NaO<sub>2</sub>RbZn [I4mm] was studied in HISS, where its theoretical energy gap equals 3.8 eV. Zr4V3CrGe4 [C2/m] (at 10 GPa) was studied in DFT (PBEsol), where its wavenumber of the lowest-lying optical phonon at the Brillouin zone centre (negative if imaginary) equals -33.14 cm-1. Ag<sub>4</sub>Ti<sub>3</sub>Zr [P4mm] was studied in r2SCAN meta-GGA, where its N(E) within ~0.2 eV of E<sub>F</sub> equals 0.578 states/eV per atom. Within BEEF-vdW, Mo<sub>2</sub>Si<sub>6</sub>Ti [C222] is found to have a theoretical energy gap of 0.0 eV.